formula, space group, functional, remark, net magnetization [μB per atom]
AuZn₂, "I4/mmm, no. 139", r²SCAN, -, 0.00
MgCoNi, "Imma, no. 74", r²SCAN, -, 0.69
CsSb2F7, C2/c, r²SCAN+rVV10, -, 0.00
InSn₂Te₃, "P3̄m1, no. 164", optB86b-vdW, -, 0.00
Ca₇Bi₃O₂, "I4/mmm, no. 139", r²SCAN+rVV10, -, 0.00
KGdS4, P4/nbm, r²SCAN, -, 0.00
Nb3S2, Pnma, r²SCAN+rVV10, -, 0.00
AgMgF₃, "R3̄c, no. 167", r²SCAN+rVV10, -, 0.00
smirnite (Bi₂O₂(TeO₃)), -, r²SCANh, -, 0.00
LiNb₂B₆, "P6/mmm, no. 191", r²SCAN+rVV10, -, 0.00
antiperovskite La₃InN, "Pm3̄m, no. 221", r²SCAN+rVV10, -, 0.00
In₂AlP₃, "I4̄m2, no. 119", r²SCAN, -, 0.00
LiBi₄Nb₃O₁₄, "C2/c, no. 15", r²SCAN+rVV10, -, 0.00
rhombohedral perovskite PrAlO₃, -, r²SCAN, 4f moments left out, 0.00
Ca₃N₂, "R3̄c, no. 167", r²SCAN, -, 0.00
BiCd₄O(BO₃)₃, "Cm, no. 8", HSE, -, 0.00